Calculated properties

Q: What does GGA-PBEsol give for RhIrO<sub>4</sub> [Pmn2<sub>1</sub>] (+2.25% uniaxial strain parallel to [100])?
A: The maximum first-shell bond length around rhodium is 1.999 Å and the mean strain normal to the load axis is -0.741 %.